Compound, Case, Method, Remark, 0 K thermochemical threshold energy [eV]
reaction IrCl(PF3)(g) + e⁻ → IrCl⁺(g) + PF3(g) + 2e⁻, -, PBE0-D3(BJ)//ωB97X-D3(BJ), not checked against measurements, 11.51
Br⁺ fragment ion production via e⁻ + SF3Br → SF3 + Br⁺ + 2e⁻ in the gas phase, -, r²SCAN-D4//ωB97X-D3(BJ), not checked against measurements, 13.65
the gas-phase dissociative electron attachment e⁻ + NH2OH → HONH⁻ + H, parent molecule: hydroxylamine, r²SCAN-D4//ωB97X-D3(BJ), not checked against measurements, 3.50
gas-phase dissociative ionization e⁻ + ZrCl3(OtBu) → ZrCl2(OtBu) + Cl⁺ + 2 e⁻, -, r²SCAN-D4//ωB97X-D3(BJ), not checked against measurements, 18.08
dissociative electron attachment to gas-phase SeOCl2 yielding SeCl2⁻ + O, -, PBE0-D3(BJ)//ωB97X-D3(BJ), not checked against measurements, 1.18
"gas-phase dissociative ionization e⁻ + 1,3-C4F6 → CF2CFCFCF + F⁺ + 2 e⁻", "parent molecule: hexafluoro-1,3-butadiene", PBE0-D3(BJ)//ωB97X-D3(BJ), -, 22.83
gas-phase ion-pair dissociation e⁻ + MoF4Cl2 → MoF3Cl2⁺ + F⁻ + e⁻, -, r²SCAN-D4//ωB97X-D3(BJ), not checked against measurements, 9.61
gas-phase dissociative ionization e⁻ + In(NHMe) → In + NHMe⁺ (rearranged) + 2 e⁻, -, ωB97M-V//ωB97X-D3(BJ), not checked against measurements, 8.61
gas-phase ion-pair dissociation e⁻ + AlF(NH2) → Al(NH2)⁺ + F⁻ + e⁻, -, r²SCAN-D4//ωB97X-D3(BJ), not checked against measurements, 10.09
gas-phase dissociative ionization e⁻ + GaMe(PH3) → GaMe⁺ + PH3 + 2 e⁻, -, ωB97M-V//ωB97X-D3(BJ), not checked against measurements, 7.91
"gas-phase electron–NiHF collision process yielding the NiF⁺ fragment ion, a neutral H atom and 2 free electrons", -, B2GP-PLYP-D3(BJ)//ωB97X-D3(BJ), not checked against measurements, 11.96
the gas-phase dissociative ionization e⁻ + AlMe(NiPr2) → AlMe + NiPr2⁺ (rearranged) + 2 e⁻, -, ωB97M-V//ωB97X-D3(BJ), not checked against measurements, 7.24
gas-phase dipolar dissociation e⁻ + VH → V⁺ + H⁻ + e⁻, -, PBE0-D3(BJ)//ωB97X-D3(BJ), not checked against measurements, 8.62
"gas-phase electron–PF2Br collision process yielding the PF2⁺ fragment ion, a neutral Br atom and 2 free electrons", -, B2GP-PLYP-D3(BJ)//ωB97X-D3(BJ), not checked against measurements, 11.76
the gas-phase dissociative ionization e⁻ + HfCl2(OEt) → HfCl(OEt)⁺ + Cl + 2 e⁻, -, r²SCAN-D4//ωB97X-D3(BJ), not checked against measurements, 11.94
the gas-phase dissociative ionization e⁻ + SiOI2 → SiI2 + O⁺ + 2 e⁻, -, ωB97M-V//ωB97X-D3(BJ), not checked against measurements, 19.20
the gas-phase dissociative ionization e⁻ + YMe2 → YMe + CH3⁺ + 2 e⁻, -, ωB97M-V//ωB97X-D3(BJ), not checked against measurements, 12.06
the gas-phase dissociative ionization e⁻ + ReO2F2 → ReOF2⁺ + O + 2 e⁻, -, ωB97M-V//ωB97X-D3(BJ), not checked against measurements; a ground state's spin is unsure, 15.15
the gas-phase dissociative electron attachment e⁻ + ZnCl(NSi2H6) → Zn(NSi2H6) + Cl⁻, -, CCSD(T)//ωB97X-D3(BJ), not checked against measurements, 1.06
gas-phase ion-pair formation e⁻ + tBuNHNH2 → NHtBu⁺ (rearranged) + NH2⁻ + e⁻, parent molecule: tert-butylhydrazine, B2GP-PLYP-D3(BJ)//ωB97X-D3(BJ), not checked against measurements, 6.88
gas-phase ion-pair dissociation e⁻ + RhOF → RhO⁺ + F⁻ + e⁻, -, r²SCAN-D4//ωB97X-D3(BJ), not checked against measurements, 9.70
gas-phase dissociative ionization e⁻ + GeHMeCl2 → GeMeCl2 + H⁺ + 2 e⁻, -, r²SCAN-D4//ωB97X-D3(BJ), not checked against measurements, 16.86
gas-phase dissociative electron attachment e⁻ + SnCl4(py) → SnCl3(py)⁻ (as loosely held pieces) + Cl, py: pyridine, r²SCAN-D4//ωB97X-D3(BJ), not checked against measurements, -0.19
gas-phase dissociative ionization e⁻ + AlMe2Et → AlMeEt + CH3⁺ + 2 e⁻, -, B2GP-PLYP-D3(BJ)//ωB97X-D3(BJ), not checked against measurements, 13.20
gas-phase ion-pair formation e⁻ + c-C2H4O → C2H3O⁺ (SMILES [CH]1CO1) + H⁻ + e⁻, parent molecule: ethylene oxide, PBE0-D3(BJ)//ωB97X-D3(BJ), not checked against measurements, 11.39
dissociative electron attachment to gas-phase RuClBr3 yielding RuBr3⁻ + Cl, -, CCSD(T)//ωB97X-D3(BJ), not checked against measurements; a large triples correction, -1.35
gas-phase dissociative ionization e⁻ + SiMe2Cl → SiMeCl + CH3⁺ + 2 e⁻, -, ωB97M-V//ωB97X-D3(BJ), not checked against measurements, 12.01
the gas-phase dissociative electron attachment e⁻ + SiCl(NMe2)3 → SiCl(NMe2)2⁻ + NMe2, -, PBE0-D3(BJ)//ωB97X-D3(BJ), not checked against measurements, 2.49
gas-phase ion-pair formation e⁻ + Ta(OMe)4 → Ta(OMe)3⁺ + OCH3⁻ + e⁻, -, PBE0-D3(BJ)//ωB97X-D3(BJ), not checked against measurements, 8.01
dissociative electron attachment to gas-phase ZrOCl yielding ZrO⁻ + Cl, -, ωB97M-V//ωB97X-D3(BJ), not checked against measurements, 3.69
gas-phase DEA channel WF2(OH) + e⁻ → WF2⁻ + OH, -, r²SCAN-D4//ωB97X-D3(BJ), not checked against measurements; a ground state's spin is unsure, 3.66
gas-phase dissociative ionization e⁻ + Mo(MeCp) → Mo⁺ + MeCp + 2 e⁻, -, ωB97M-V//ωB97X-D3(BJ), not checked against measurements, 9.15